Simulation summary

## CrZn4, (110) film, about 13 Å thick ({210} on the underlying cubic axes), with Cd for the outermost Zn
PBEsol+DMFT results
largest long-lived d-shell local moment in the paramagnetic state: 3.556 μ_B
highest instantaneous on-site magnetic moment of the d electrons: 3.738 μ_B

## HfCoNi4 (space group F-43m), neutral antisite Co on the Hf sublattice, 24-atom supercell
PBEsol+DMFT results
largest long-lived d-shell local moment in the paramagnetic state: 1.487 μ_B
highest instantaneous on-site magnetic moment of the d electrons: 1.804 μ_B

## TiIrAl3 (space group Pm-3m), neutral antisite Ir on the Ti sublattice, 30-atom supercell
PBEsol+DMFT results
largest long-lived d-shell local moment in the paramagnetic state: 0.525 μ_B
highest instantaneous on-site magnetic moment of the d electrons: 1.735 μ_B

## modified-fluorite ruthenium dioxide, Bi dopant on a Ru site, 25% Bi substitution
PBEsol+DMFT results
largest long-lived d-shell local moment in the paramagnetic state: 0.765 μ_B
highest instantaneous on-site magnetic moment of the d electrons: 1.784 μ_B

## Co2Cu3 (space group C2/m)
PBEsol+DMFT results
largest long-lived d-shell local moment in the paramagnetic state: 0.873 μ_B
highest instantaneous on-site magnetic moment of the d electrons: 1.623 μ_B
quasiparticle mass renormalization: 2.411

## Mn2Ir, (010) film, about 7 Å thick
PBEsol+DMFT results
remark: not the ground state
largest long-lived d-shell local moment in the paramagnetic state: 3.747 μ_B
highest instantaneous on-site magnetic moment of the d electrons: 3.881 μ_B

## SrNi4O8 (space group R-3m)
PBEsol+DMFT results
largest long-lived d-shell local moment in the paramagnetic state: 1.678 μ_B
highest instantaneous on-site magnetic moment of the d electrons: 1.773 μ_B

## TiTaCo4Pt2 (space group Pmm2)
PBEsol+DMFT results
largest long-lived d-shell local moment in the paramagnetic state: 0.502 μ_B
highest instantaneous on-site magnetic moment of the d electrons: 1.597 μ_B

## Ti6CO2 (space group Pnnm), (001)-oriented surface, 4.4 Å thick layer
PBEsol+DMFT results
largest long-lived d-shell local moment in the paramagnetic state: 0.142 μ_B
highest instantaneous on-site magnetic moment of the d electrons: 1.585 μ_B
quasiparticle mass renormalization: 1.222

## La3Pt2NiIn3 (space group P-62m)
PBEsol+DMFT results
largest long-lived d-shell local moment in the paramagnetic state: 0.092 μ_B
highest instantaneous on-site magnetic moment of the d electrons: 1.000 μ_B
quasiparticle mass renormalization: 1.074

## LiSr2RuO6 (space group Fm-3m), neutral Li vacancy, 40-atom cell
PBEsol+DMFT results
largest long-lived d-shell local moment in the paramagnetic state: 0.322 μ_B
highest instantaneous on-site magnetic moment of the d electrons: 1.726 μ_B

## Tl2MnCl2Br4 (space group I4/mmm), (101)-oriented surface, 22.8 Å thick layer
PBEsol+DMFT results
largest long-lived d-shell local moment in the paramagnetic state: 3.334 μ_B
highest instantaneous on-site magnetic moment of the d electrons: 3.541 μ_B